DFT results

Crystal & Case & Method & Rise of the departing fragment at 14.8 fs [angstrom] & Rise of the departing fragment at 29.8 fs [angstrom] & Rise of the departing fragment at 46.3 fs [angstrom] & Rise of the departing fragment at 65.8 fs [angstrom] & Rise of the departing fragment at 88.3 fs [angstrom] & Rise of the departing fragment at 116.8 fs [angstrom] \\
\hline
monoclinic HfO$_{2}$($\bar{1}$11) with a hydroxylated surface of 2.3 μ1-OH and 2.3 bridging OH per nm², in which 3.1 OH per nm² were replaced by Cl & recoil ejection of HfCl2 from the surface, outward-normal kick to the whole HfCl$_{2}$ group incl. shared ligands, 5 Hf-O and 3 Cl-Hf bonds to the surface, Hf 1.83 Å below the highest atom, 1.31 nm² cell, 0 K, one trajectory, 18.42 eV recoil, departing fragment = kicked atoms plus ligands that stayed on them, minus any that broke away & r²SCAN molecular dynamics & 0.55 & 1.04 & 1.52 & 2.02 & 2.51 & 3.02 \\